DFT results

| formula | case | functional | remark | XPS chemical shift of Zr 3d5/2 from the substrate component [eV] | initial-state component of the Zr 3d5/2 binding energy shift with respect to the substrate line [eV] | Zr 3d5/2 final-state shift vs. the substrate line [eV] |
|---|---|---|---|---|---|---|
| clean m-ZrO2(-111) | surface Zr atom (bonded to 6 O, and to Cl of the adsorbate; 1.3 Å below the adsorbate-free surface's top heavy atom; one of 4 alike) beside reacted Si2Cl6 (split into Cl4Si2 (on O and Zr) and 2 × Cl (on Zr)), coverage = 0.75/nm2 | r²SCAN ΔSCF on r²SCAN+rVV10 geometries | its lab check passed, but had no case like this; other products may be lower; less sure for a transition metal in a compound | -0.01 | -0.01 | 0.00 |